Computed values

[r2SCAN + Landauer transport] S at the Σ3 (112)[1-10] symmetric tilt grain boundary (coherent twin) in bcc Mo, substitutional (Mo replaced), solute loading 1.37 atoms per nm² (remark: this method missed its lab check on pure metals' clean boundaries; may not be converged): segregation-induced change in GB specific resistance = 0.117 fΩ m², resistance-area product = 0.777 fΩ m², mean probability of electron backscattering at the interface = 48.2 %, area-normalised Landauer conductance, G/A = 0.6209 ×10¹⁵ S/m²